reaction Al(CH3)2Cl* → Al(CH3)Cl* + CH3* on Al-terminated γ-TiAl(110) precovered with 17.5 Al per nm², periodic surface cell of 1.37 square nanometres | harmonic transition-state theory on rev-vdW-DF2 (remark: this method missed its lab check on clean surfaces' barriers; the barrier may be too high, as the path starts above the reactants' lowest state; may be too fast, as any rise to the separated fragments isn't counted) | log10 of the reaction probability per collision from the gas (300 °C): -0.4
MFM capacitor at 0 V (ferroelectric: Pca21 Hf0.5Zr0.5O2 (001), both electrodes: Si-terminated CoSi2 (001)), 8 cation planes thick, ordered alloy, fluorite-type CoSi2 strained to fit the film, abrupt single-domain model, polarization counted from cubic fluorite, with 1/2 O removed for each outermost cation at its top interface, polarized away from the top interface | TASK on r2SCAN+rVV10 geometries (remark: not checked against measurements; the electrode is strained by up to 5.1%) | out-of-plane electric field in the film (negative if it opposes the polarization): -1.0 MV/cm